orthorhombic AgMg3Zn2 [Amm2] / PBEsol+D3(BJ) / enthalpy of formation -0.1 eV atom⁻¹